Computed values

We ran DFT-r2SCAN on a Si₂Ge≡Si• centre near the interface of SiO<sub>2</sub> on Si<sub>0.5</sub>Ge<sub>0.5</sub>(001) pseudomorphically strained to Si (0.8 Å into the Si0.5Ge0.5 from interface 2, total charge 0, reaction: Si-H + H2O → Si-OH + H2) (remark: one path at one site in one model; not checked against measurements) and found that its E(initial) w.r.t. isolated passivated site (q = 0) + gas-phase H<sub>2</sub>O is 0.24 eV, its transition-state energy relative to the isolated neutral passivated site and gas-phase H<sub>2</sub>O is 1.45 eV and its final-state energy relative to the isolated neutral passivated site and gas-phase H<sub>2</sub>O is 0.06 eV.